compound	symmetry	system	method	density of states within about 0.2 eV of the Fermi level [states/eV per atom]
Al$_{6}$FeMo	#12	+2.4% isotropic strain within the (100) plane	DFT (PBE)	0.518